First-principles data

With GGA-PBEsol, we obtain for NbSi5C6 (space group P3m1, trigonal) a density of states within about 0.4 eV of the Fermi level of 0.203 states/eV per atom.

With GGA-PBEsol, we obtain for Fe6PtNi intermetallic (space group P4/mmm, tetragonal) (uniaxial strain ∥ [100]: -1.5%) a volume of 11.8 Å³/atom.

With PET-OMAD-S (machine-learned potential), we obtain for GaAlAsSb (space group P3m1, trigonal) (applied [1-100]–[0001] shear of +5.4%) (remark: without LO-TO splitting) a highest zone-center phonon frequency of 342 cm-1.

Calculations on GeSb2Te4 (space group I-4m2, tetragonal) (P = 0.5 GPa) with MACE-MPA-0 (machine-learned potential) yield a volume of 31.7 Å³/atom.

Calculations on sodium mercury scandium telluride (NaHgSc2Te4) (space group P4/mmm, tetragonal) with PET-OMAD-S (machine-learned potential) yield a lowest optical phonon at the zone centre (negative if imaginary) of -35.88 cm⁻¹.

Calculations on lithium cobalt nickel carbide (Li2Co3Ni3C2) (space group P-4m2, tetragonal) with RPBE yield a density of states within about 0.2 eV of the Fermi level of 0.722 states/eV per atom, a spin polarisation near the Fermi level of -50.50 % and a largest spin moment on one atom of 0.525 μB.

With GGA-PBEsol, we obtain for tantalum niobium vanadium oxide (TaNb2VO10) (space group Pm, monoclinic) (uniaxial strain ∥ [100]: -1%) a lattice constant a of 3.885 Å, a lattice constant b of 3.777 Å, a lattice constant c of 12.68 Å, a density of 5.156 g/cm³, a mean distance to the nearest neighbour of 1.832 Å and a shortest distance from Ta to its first shell of neighbours of 1.879 Å.

Calculations on TiNiSn (space group Amm2) with LDA yield a formation energy of -0.22 eV/atom.

Calculations on Ti (space group Im-3m, cubic) with rSCAN yield a density of states within about 0.2 eV of the Fermi level of 2.204 states/eV per atom and a mean Fermi velocity of 3.048 10⁵ m/s.

Calculations on Mo4S3Se3Te2 (space group Pm) with PBE+D3(BJ) yield a lattice constant a of 5.668 Å, a lattice constant b of 3.282 Å, a lattice constant c of 12.77 Å, a density of 6.797 g/cm³, a mean distance to the nearest neighbour of 2.485 Å and a β of the conventional cell of 90.65 °.

Calculations on PbSnAsF (space group Amm2, orthorhombic) with rev-vdW-DF2 yield a density of states within about 0.2 eV of the Fermi level of 0.355 states/eV per atom and a mean Fermi velocity of 5.204 10⁵ m/s.

Calculations on HfWO5 (space group Pmc21) with GGA-PBEsol yield a density of 5.478 g/cm³, a mean distance to the nearest neighbour of 1.869 Å, a lattice constant a of 3.763 Å, a lattice constant b of 6.219 Å, a lattice constant c of 11.46 Å and a mean distance from the Hf site to its 5 nearest neighbours of 2.020 Å.